First-principles data

Q: What does r2SCAN shifted to the HSE06 gap give for K2MgCuH5 (Cmc21)?
A: The absorption threshold for vertical transitions at α = 1 μm⁻¹ is 3.82 eV, the calculated blueshift of the absorption onset from the bandgap is 0.35 eV, the absorption threshold for vertical transitions at α = 10 μm⁻¹ is 3.90 eV, the direct optical absorption coefficient α at λ = 589 nm is 0.00 per μm and the photovoltaic efficiency limit of a 0.5 μm film from direct optical transitions is 0.2 %.

Task: estimate the r2SCAN+rVV10 shifted to the HSE06 gap result for ordered K$_{0.5}$Li$_{0.5}$CuCl$_{2}$ (No. 23).
Answer: absorption threshold for vertical transitions at α = 1 μm⁻¹ 4.65 eV, calculated blueshift of the absorption onset from the bandgap 1.10 eV, absorption threshold for vertical transitions at α = 10 μm⁻¹ 4.93 eV, direct optical absorption coefficient α at λ = 589 nm 0.00 per μm and photovoltaic efficiency limit of a 0.5 μm film from direct optical transitions 0.0 %

Task: estimate the r2SCAN+rVV10 shifted to the HSE06 gap result for C$_{14}$H$_{20}$O$_{8}$ (No. 5).
Answer: absorption threshold for vertical transitions at α = 1 μm⁻¹ 6.83 eV, calculated blueshift of the absorption onset from the bandgap 0.46 eV, absorption threshold for vertical transitions at α = 10 μm⁻¹ 7.89 eV, direct optical absorption coefficient α at λ = 589 nm 0.00 per μm and photovoltaic efficiency limit of a 0.5 μm film from direct optical transitions 0.0 %

Task: estimate the r2SCAN+rVV10 shifted to the HSE06 gap result for Li$_{3}$LuBr$_{6}$ (No. 5).
Answer: absorption threshold for vertical transitions at α = 1 μm⁻¹ 5.95 eV, calculated blueshift of the absorption onset from the bandgap 0.25 eV, absorption threshold for vertical transitions at α = 10 μm⁻¹ 6.15 eV, direct optical absorption coefficient α at λ = 589 nm 0.00 per μm and photovoltaic efficiency limit of a 0.5 μm film from direct optical transitions 0.0 %

Q: What does r2SCAN+rVV10 shifted to the HSE06 gap give for C$_{11}$H$_{6}$ClO$_{3}$P (No. 2)?
A: The absorption threshold for vertical transitions at α = 1 μm⁻¹ is 3.39 eV, the calculated blueshift of the absorption onset from the bandgap is 0.04 eV, the absorption threshold for vertical transitions at α = 10 μm⁻¹ is 3.44 eV, the direct optical absorption coefficient α at λ = 589 nm is 0.00 per μm and the photovoltaic efficiency limit of a 0.5 μm film from direct optical transitions is 1.8 %.

Q: What does r2SCAN+rVV10 shifted to the HSE06 gap give for C$_{8}$H$_{7}$BrO$_{2}$Ru (No. 2)?
A: The absorption threshold for vertical transitions at α = 1 μm⁻¹ is 3.88 eV, the calculated blueshift of the absorption onset from the bandgap is 0.15 eV, the absorption threshold for vertical transitions at α = 10 μm⁻¹ is 4.67 eV, the direct optical absorption coefficient α at λ = 589 nm is 0.00 per μm and the photovoltaic efficiency limit of a 0.5 μm film from direct optical transitions is 0.2 %.

Task: estimate the r2SCAN shifted to the HSE06 gap result for Ba$_{2}$OF$_{2}$ (No. 72).
Answer: absorption threshold for vertical transitions at α = 1 μm⁻¹ 5.04 eV, calculated blueshift of the absorption onset from the bandgap 0.22 eV, absorption threshold for vertical transitions at α = 10 μm⁻¹ 6.07 eV, direct optical absorption coefficient α at λ = 589 nm 0.00 per μm and photovoltaic efficiency limit of a 0.5 μm film from direct optical transitions 0.0 %

Task: estimate the r2SCAN+rVV10 shifted to the HSE06 gap result for C$_{15}$H$_{13}$ClO$_{4}$ (No. 2).
Answer: absorption threshold for vertical transitions at α = 1 μm⁻¹ 3.49 eV, calculated blueshift of the absorption onset from the bandgap 0.07 eV, absorption threshold for vertical transitions at α = 10 μm⁻¹ 3.55 eV, direct optical absorption coefficient α at λ = 589 nm 0.00 per μm and photovoltaic efficiency limit of a 0.5 μm film from direct optical transitions 1.3 %

Q: What does r2SCAN+U shifted to the HSE06 gap give for K4U3O10 (Cmmm)?
A: The absorption threshold for vertical transitions at α = 1 μm⁻¹ is 4.47 eV, the calculated blueshift of the absorption onset from the bandgap is 1.73 eV, the absorption threshold for vertical transitions at α = 10 μm⁻¹ is 4.74 eV, the direct optical absorption coefficient α at λ = 589 nm is 0.00 per μm and the photovoltaic efficiency limit of a 0.5 μm film from direct optical transitions is 0.2 %.

Q: What does r2SCAN+U shifted to the HSE06 gap give for NaCo(SO4)F·2H2O (P2_1/m)?
A: The absorption threshold for vertical transitions at α = 1 μm⁻¹ is 5.65 eV, the calculated blueshift of the absorption onset from the bandgap is 0.55 eV, the absorption threshold for vertical transitions at α = 10 μm⁻¹ is 7.21 eV, the direct optical absorption coefficient α at λ = 589 nm is 0.00 per μm and the photovoltaic efficiency limit of a 0.5 μm film from direct optical transitions is 0.0 %.

Q: What does r2SCAN+U+rVV10 shifted to the HSE06 gap give for Cs$_{3}$TlMn$_{2}$Cl$_{8}$ (No. 164)?
A: The absorption threshold for vertical transitions at α = 1 μm⁻¹ is 4.96 eV, the calculated blueshift of the absorption onset from the bandgap is 0.07 eV, the absorption threshold for vertical transitions at α = 10 μm⁻¹ is 4.96 eV, the direct optical absorption coefficient α at λ = 589 nm is 0.00 per μm and the photovoltaic efficiency limit of a 0.5 μm film from direct optical transitions is 0.0 %.

Task: estimate the r2SCAN+U shifted to the HSE06 gap result for K$_{4}$CoO$_{4}$ (No. 137).
Answer: absorption threshold for vertical transitions at α = 1 μm⁻¹ 3.37 eV, calculated blueshift of the absorption onset from the bandgap 0.01 eV, absorption threshold for vertical transitions at α = 10 μm⁻¹ 3.42 eV, direct optical absorption coefficient α at λ = 589 nm 0.00 per μm and photovoltaic efficiency limit of a 0.5 μm film from direct optical transitions 1.6 %

Q: What does r2SCAN shifted to the HSE06 gap + spin-orbit coupling give for Cs2Sr3I8 (C2/m)?
A: The absorption threshold for vertical transitions at α = 1 μm⁻¹ is 4.89 eV, the calculated blueshift of the absorption onset from the bandgap is 0.09 eV, the absorption threshold for vertical transitions at α = 10 μm⁻¹ is 5.29 eV, the direct optical absorption coefficient α at λ = 589 nm is 0.00 per μm and the photovoltaic efficiency limit of a 0.5 μm film from direct optical transitions is 0.0 %.

Q: What does r2SCAN+rVV10 shifted to the HSE06 gap give for C12H8N2O9P2VZn2 (P-1)?
A: The absorption threshold for vertical transitions at α = 1 μm⁻¹ is 4.78 eV, the calculated blueshift of the absorption onset from the bandgap is 1.49 eV, the absorption threshold for vertical transitions at α = 10 μm⁻¹ is 4.88 eV, the direct optical absorption coefficient α at λ = 589 nm is 0.00 per μm and the photovoltaic efficiency limit of a 0.5 μm film from direct optical transitions is 0.2 %.

Q: What does r2SCAN shifted to the HSE06 gap give for CdIn$_{2}$F$_{8}$ (No. 12)?
A: The absorption threshold for vertical transitions at α = 1 μm⁻¹ is 6.08 eV, the calculated blueshift of the absorption onset from the bandgap is 0.49 eV, the absorption threshold for vertical transitions at α = 10 μm⁻¹ is 7.00 eV, the direct optical absorption coefficient α at λ = 589 nm is 0.00 per μm and the photovoltaic efficiency limit of a 0.5 μm film from direct optical transitions is 0.0 %.

Q: What does r2SCAN+rVV10 shifted to the HSE06 gap give for C$_{12}$H$_{8}$O$_{10}$P$_{2}$W$_{2}$ (No. 2)?
A: The absorption threshold for vertical transitions at α = 1 μm⁻¹ is 3.63 eV, the calculated blueshift of the absorption onset from the bandgap is 0.07 eV, the absorption threshold for vertical transitions at α = 10 μm⁻¹ is 3.66 eV, the direct optical absorption coefficient α at λ = 589 nm is 0.00 per μm and the photovoltaic efficiency limit of a 0.5 μm film from direct optical transitions is 0.8 %.